Simulation summary

Crystal & System & Functional & Remark & Result \\
\hline
reaction Ir(Cp)* + H* → Ir* + CpH* on Si-terminated IrSi(011) (axes b < a < c) & - & harmonic transition-state theory on optB88-vdW//rev-vdW-DF2 & the same calculation in rev-vdW-DF2 missed its lab check on barriers; only an estimate, as no saddle converged & log10 of the forward rate constant in site⁻¹ s⁻¹ at 200 °C and unit coverages -12.3; log10 of the forward rate constant in site⁻¹ s⁻¹ at 300 °C and unit coverages -8.2; log10 of the forward rate constant in site⁻¹ s⁻¹ at 400 °C and unit coverages -5.3; log10 of the site-normalized backward rate constant in s⁻¹ at unit coverages, 300 °C 1.0 \\
elementary step SiH4* → SiH3* + H* over the silicon-terminated (021) facet of C49-phase TiSi2 (axis convention a < c < b) & - & harmonic transition-state theory on RPBE//rev-vdW-DF2 & the reactant is unbound in this method, so this means little & log₁₀ of the forward rate constant k_f (s⁻¹) at 200 °C 11.5; log₁₀ of the forward rate constant k_f (s⁻¹) at 300 °C 11.7; log₁₀ of the forward rate constant k_f (s⁻¹) at 400 °C 11.8 \\
the reaction SiH3N(C(CH3)(NCH3))(CH3)* → Me-amd* + SiH3* on Ru/Si-terminated CsCl-type RuSi(110) & Me-amd: N,N'-dimethylacetamidinate & harmonic transition-state theory on r2SCAN+rVV10//rev-vdW-DF2 & the same calculation in rev-vdW-DF2 missed its lab check on barriers; it probably has a faster way to split & log₁₀ of the forward rate constant k_f (s⁻¹) at 200 °C 5.2; log₁₀ of the forward rate constant k_f (s⁻¹) at 300 °C 6.5; log₁₀ of the forward rate constant k_f (s⁻¹) at 400 °C 7.4; log10 of the site-normalized backward rate constant in s⁻¹ at unit coverages, 300 °C 4.6; log10 of the fraction of gas-phase collisions with the surface that lead to reaction at 300 °C 0.0 \\
Ru(CH2CHCHCH)* → Ru* + CH2CHCHCH* on the Ru(0001) surface & - & harmonic transition-state theory on RPBE//rev-vdW-DF2 & - & log₁₀ of the forward rate constant k_f (s⁻¹) at 200 °C 5.1; log₁₀ of the forward rate constant k_f (s⁻¹) at 300 °C 6.4; log₁₀ of the forward rate constant k_f (s⁻¹) at 400 °C 7.4; log10 of the site-normalized backward rate constant in s⁻¹ at unit coverages, 300 °C 6.0 \\